DFT results

DFT-r2SCAN gives monoclinic intermetallic SrMg3Pt (P2_1/m) a partial DOS of Sr 4d states at E_F per eV and Sr atom of 0.62 and a partial DOS of Pt 5d states at E_F per eV and Pt atom of 0.14.
r2SCAN+rVV10 gives cubic lanthanum ruthenium bromide La3RuBr3 (I4_132) a partial DOS of La 5d states at E_F per eV and La atom of 1.02, a partial DOS of La 4f states at E_F per eV and La atom of 0.064, a partial DOS of Ru 4d states at E_F per eV and Ru atom of 0.12 and a partial DOS of Br 4p states at E_F per eV and Br atom of 0.073.
r2SCAN+rVV10 predicts that rhombohedral potassium plutonium tin sulfide K3Pu3SnS8 (R-3m) has a partial DOS of Pu 6d states at E_F per eV and Pu atom of 0.078, a partial DOS of Pu 5f states at E_F per eV and Pu atom of 1.91, a partial DOS of Sn 5s states at E_F per eV and Sn atom of 0.23, a partial DOS of Sn 5p states at E_F per eV and Sn atom of 0.010 and a partial DOS of S 3p states at E_F per eV and S atom of 0.046.
r2SCAN+rVV10 gives K2AgSn3S8 (R3m) a partial DOS of Ag 4d states at E_F per eV and Ag atom of 0.43, a partial DOS of Sn 5s states at E_F per eV and Sn atom of 0.003, a partial DOS of Sn 5p states at E_F per eV and Sn atom of 0.004 and a partial DOS of S 3p states at E_F per eV and S atom of 0.19.
DFT-r2SCAN predicts that La3Zn3In2 (Cmcm) has a partial DOS of La 5d states at E_F per eV and La atom of 0.94, a partial DOS of La 4f states at E_F per eV and La atom of 0.11, a partial DOS of Zn 3d states at E_F per eV and Zn atom of 0.010, a partial DOS of In 5s states at E_F per eV and In atom of 0.017 and a partial DOS of In 5p states at E_F per eV and In atom of 0.45.
r2SCAN+rVV10 predicts that orthorhombic lanthanum gold oxide La3AuO (Pnma) has a partial DOS of La 5d states at E_F per eV and La atom of 0.74, a partial DOS of La 4f states at E_F per eV and La atom of 0.078, a partial DOS of Au 5d states at E_F per eV and Au atom of 0.081 and a partial DOS of O 2p states at E_F per eV and O atom of 0.025.
DFT-r2SCAN gives tetragonal intermetallic Cr3RhIr4 (I4/mmm) a partial DOS of Cr 3d states at E_F per eV and Cr atom of 0.72, a partial DOS of Rh 4d states at E_F per eV and Rh atom of 0.56 and a partial DOS of Ir 5d states at E_F per eV and Ir atom of 0.61.
DFT-r2SCAN gives tetragonal strontium magnesium gold germanide SrMg2AuGe (I4mm) a partial DOS of Sr 4d states at E_F per eV and Sr atom of 0.52, a partial DOS of Au 5d states at E_F per eV and Au atom of 0.049, a partial DOS of Ge 4s states at E_F per eV and Ge atom of 0.023 and a partial DOS of Ge 4p states at E_F per eV and Ge atom of 0.42.
DFT-r2SCAN predicts that CoPd2Al8 (C2/m) has a partial DOS of Co 3d states at E_F per eV and Co atom of 0.43, a partial DOS of Pd 4d states at E_F per eV and Pd atom of 0.11 and a partial DOS of Al 3p states at E_F per eV and Al atom of 0.20.
DFT-r2SCAN gives orthorhombic intermetallic TiMo (Cmmm) a partial DOS of Ti 3d states at E_F per eV and Ti atom of 1.13 and a partial DOS of Mo 4d states at E_F per eV and Mo atom of 0.66.
DFT-r2SCAN predicts that tetragonal zirconium platinum germanide ZrPt7Ge2 (I4/mmm) has a partial DOS of Zr 4d states at E_F per eV and Zr atom of 0.21, a partial DOS of Pt 5d states at E_F per eV and Pt atom of 0.17, a partial DOS of Ge 4s states at E_F per eV and Ge atom of 0.045 and a partial DOS of Ge 4p states at E_F per eV and Ge atom of 0.23.
DFT-r2SCAN gives cubic intermetallic CaAgZnIn (F-43m) a partial DOS of Ca 3d states at E_F per eV and Ca atom of 0.41, a partial DOS of Ag 4d states at E_F per eV and Ag atom of 0.036, a partial DOS of Zn 3d states at E_F per eV and Zn atom of 0.005, a partial DOS of In 5s states at E_F per eV and In atom of 0.024 and a partial DOS of In 5p states at E_F per eV and In atom of 0.42.
DFT-r2SCAN gives cubic intermetallic TiCoPdSn (F-43m) a partial DOS of Ti 3d states at E_F per eV and Ti atom of 0.87, a partial DOS of Co 3d states at E_F per eV and Co atom of 0.47, a partial DOS of Pd 4d states at E_F per eV and Pd atom of 0.30, a partial DOS of Sn 5s states at E_F per eV and Sn atom of 0.017 and a partial DOS of Sn 5p states at E_F per eV and Sn atom of 0.14.
DFT-r2SCAN predicts that monoclinic intermetallic Hf2Au6Zn (C2/m) has a partial DOS of Hf 5d states at E_F per eV and Hf atom of 0.75, a partial DOS of Au 5d states at E_F per eV and Au atom of 0.056 and a partial DOS of Zn 3d states at E_F per eV and Zn atom of 0.007.
DFT-r2SCAN gives La4CoSb (P21/m) a partial DOS of La 5d states at E_F per eV and La atom of 0.70, a partial DOS of La 4f states at E_F per eV and La atom of 0.070, a partial DOS of Co 3d states at E_F per eV and Co atom of 0.31, a partial DOS of Sb 5s states at E_F per eV and Sb atom of 0.015 and a partial DOS of Sb 5p states at E_F per eV and Sb atom of 0.12.
DFT-r2SCAN gives Ni31Si12 (P321) a partial DOS of Ni 3d states at E_F per eV and Ni atom of 0.60 and a partial DOS of Si 3p states at E_F per eV and Si atom of 0.28.
DFT-r2SCAN predicts that tetragonal strontium rhodium arsenide SrRh4As3 (P4/mmm) has a partial DOS of Sr 4d states at E_F per eV and Sr atom of 0.22, a partial DOS of Rh 4d states at E_F per eV and Rh atom of 0.37, a partial DOS of As 4s states at E_F per eV and As atom of 0.046 and a partial DOS of As 4p states at E_F per eV and As atom of 0.26.
r2SCAN+rVV10 gives AuSn2Te (R-3m) a partial DOS of Au 5d states at E_F per eV and Au atom of 0.063, a partial DOS of Sn 5s states at E_F per eV and Sn atom of 0.073, a partial DOS of Sn 5p states at E_F per eV and Sn atom of 0.52, a partial DOS of Te 5s states at E_F per eV and Te atom of 0.040 and a partial DOS of Te 5p states at E_F per eV and Te atom of 0.25.
r2SCAN+U predicts that monoclinic Ni2P5O15 (P2/c) has a partial DOS of Ni 3d states at E_F per eV and Ni atom of 0.96, a partial DOS of P 3p states at E_F per eV and P atom of 0.014 and a partial DOS of O 2p states at E_F per eV and O atom of 0.36.
r2SCAN+U predicts that Ruddlesden-Popper Mn2Gd2BaO7 (P4_2/mnm) has a partial DOS of Ba 5d states at E_F per eV and Ba atom of 0.003, a partial DOS of Gd 5d states at E_F per eV and Gd atom of 0.008, a partial DOS of Gd 4f states at E_F per eV and Gd atom of 0.003, a partial DOS of Mn 3d states at E_F per eV and Mn atom of 0.25 and a partial DOS of O 2p states at E_F per eV and O atom of 0.068.
DFT-r2SCAN predicts that ScHf3Al8 (R3m) has a partial DOS of Sc 3d states at E_F per eV and Sc atom of 0.79, a partial DOS of Hf 5d states at E_F per eV and Hf atom of 0.91 and a partial DOS of Al 3p states at E_F per eV and Al atom of 0.046.
DFT-r2SCAN gives tetragonal intermetallic Zr5Au4In (P4/mmm) a partial DOS of Zr 4d states at E_F per eV and Zr atom of 1.30, a partial DOS of Au 5d states at E_F per eV and Au atom of 0.15, a partial DOS of In 5s states at E_F per eV and In atom of 0.025 and a partial DOS of In 5p states at E_F per eV and In atom of 0.20.
DFT-r2SCAN predicts that orthorhombic intermetallic Ta6RhPt5 (Immm) has a partial DOS of Ta 5d states at E_F per eV and Ta atom of 0.66, a partial DOS of Rh 4d states at E_F per eV and Rh atom of 0.43 and a partial DOS of Pt 5d states at E_F per eV and Pt atom of 0.27.
DFT-r2SCAN predicts that monoclinic titanium nickel phosphide Ti3Ni7P4 (C2/m) has a partial DOS of Ti 3d states at E_F per eV and Ti atom of 0.84, a partial DOS of Ni 3d states at E_F per eV and Ni atom of 0.50 and a partial DOS of P 3p states at E_F per eV and P atom of 0.16.
DFT-r2SCAN gives cubic intermetallic LaYMgGa (F-43m) a partial DOS of La 5d states at E_F per eV and La atom of 1.01, a partial DOS of La 4f states at E_F per eV and La atom of 0.11, a partial DOS of Y 4d states at E_F per eV and Y atom of 1.08, a partial DOS of Ga 4s states at E_F per eV and Ga atom of 0.031 and a partial DOS of Ga 4p states at E_F per eV and Ga atom of 0.086.
r2SCAN+rVV10 predicts that trigonal silver niobium selenide AgNb2Se4 (P3m1) has a partial DOS of Ag 4d states at E_F per eV and Ag atom of 0.024, a partial DOS of Nb 4d states at E_F per eV and Nb atom of 1.32 and a partial DOS of Se 4p states at E_F per eV and Se atom of 0.17.
DFT-r2SCAN gives triclinic gold gallium antimonide Au5Ga2Sb2 (P-1) a partial DOS of Au 5d states at E_F per eV and Au atom of 0.10, a partial DOS of Ga 4s states at E_F per eV and Ga atom of 0.11, a partial DOS of Ga 4p states at E_F per eV and Ga atom of 0.31, a partial DOS of Sb 5s states at E_F per eV and Sb atom of 0.058 and a partial DOS of Sb 5p states at E_F per eV and Sb atom of 0.55.
DFT-r2SCAN gives orthorhombic intermetallic Sc2Rh3Au3 (Pmmm) a partial DOS of Sc 3d states at E_F per eV and Sc atom of 0.38, a partial DOS of Rh 4d states at E_F per eV and Rh atom of 1.38 and a partial DOS of Au 5d states at E_F per eV and Au atom of 0.24.
DFT-r2SCAN predicts that Ca2IrAl3 (P63/mmc) has a partial DOS of Ca 3d states at E_F per eV and Ca atom of 0.31, a partial DOS of Ir 5d states at E_F per eV and Ir atom of 0.47 and a partial DOS of Al 3p states at E_F per eV and Al atom of 0.45.
DFT-r2SCAN gives hexagonal intermetallic Y3CuAl5 (P-62m) a partial DOS of Y 4d states at E_F per eV and Y atom of 0.66, a partial DOS of Cu 3d states at E_F per eV and Cu atom of 0.14 and a partial DOS of Al 3p states at E_F per eV and Al atom of 0.31.
DFT-r2SCAN predicts that SnBF4 (P21/c) has a partial DOS of Sn 5s states at E_F per eV and Sn atom of 0.002, a partial DOS of Sn 5p states at E_F per eV and Sn atom of 0.055, a partial DOS of B 2p states at E_F per eV and B atom of 0.00 and a partial DOS of F 2p states at E_F per eV and F atom of 0.001.
DFT-r2SCAN gives orthorhombic intermetallic Y6Zn2In (Immm) a partial DOS of Y 4d states at E_F per eV and Y atom of 0.89, a partial DOS of Zn 3d states at E_F per eV and Zn atom of 0.015, a partial DOS of In 5s states at E_F per eV and In atom of 0.024 and a partial DOS of In 5p states at E_F per eV and In atom of 0.27.